Calculated properties

crystal	symmetry	theory	result	experiment
Rb₂KAgO	P4/mmm, #123	r2SCAN+rVV10 shifted to the HSE06 gap	refractive index perpendicular to the c axis at 589 nm 2.23; refractive index at 589 nm for light polarized along c 2.19	-
barite-type strontium sulphate	-	r2SCAN shifted to the HSE06 gap	real part of the refractive index for E ∥ a at 589 nm 1.68; refractive index nb at 589 nm 1.66; refractive index at 589 nm for light polarized along c 1.66	refractive index 1.622 (celestine)
BiIn₂RuO₈	Cmmm, #65	r2SCAN shifted to the HSE06 gap	real part of the refractive index for E ∥ a at 589 nm 3.14; refractive index nb at 589 nm 2.32; refractive index at 589 nm for light polarized along c 3.34	-
Cs₂SiTe₄	C2/m, #12	r2SCAN+rVV10 shifted to the HSE06 gap	refractive index (589 nm, 13° from c) 2.43; refractive index nb at 589 nm 2.52; principal refractive index at 589 nm (19° from a) 3.17	-
La3ScS6	Pnnm	r2SCAN shifted to the HSE06 gap	real part of the refractive index for E ∥ a at 589 nm 2.84; refractive index nb at 589 nm 2.88; refractive index at 589 nm for light polarized along c 2.85	-
C9H8N2O	P-1	r2SCAN+rVV10 shifted to the HSE06 gap	principal refractive index at 589 nm (55° from a) 1.55; refractive index (589 nm, 17° from c) 1.96; principal refractive index at 589 nm (36° from a) 2.39	-
K₃Ce₂ZrSe₆	C2/m, #12	r2SCAN+rVV10 shifted to the HSE06 gap	refractive index nb at 589 nm 2.01; refractive index (589 nm, 36° from c) 2.33; principal refractive index at 589 nm (18° from a) 2.46	-
Li₂UPuN₄	I-4m2, #119	r2SCAN shifted to the HSE06 gap	refractive index perpendicular to the c axis at 589 nm 3.36; refractive index at 589 nm for light polarized along c 3.21	-
Sc3O2F5	Pnma	r2SCAN shifted to the HSE06 gap	real part of the refractive index for E ∥ a at 589 nm 1.82; refractive index nb at 589 nm 1.77; refractive index at 589 nm for light polarized along c 1.76	-
aluminum fluoride oxide	P4₁2₁2, #92	r2SCAN shifted to the HSE06 gap	refractive index perpendicular to the c axis at 589 nm 1.53; refractive index at 589 nm for light polarized along c 1.55	-
Ca₂HfWO₆	P2₁/c, #14	r2SCAN+U shifted to the HSE06 gap	refractive index (589 nm, 23° from c) 2.05; principal refractive index at 589 nm (12° from a) 2.12; refractive index nb at 589 nm 2.16	-
TmAlCO	P6₃mc, #186	r2SCAN shifted to the HSE06 gap	refractive index perpendicular to the c axis at 589 nm 2.72; refractive index at 589 nm for light polarized along c 2.45	-